[HSE06] scheelite GeO4Th: calculated band gap = 6.1 eV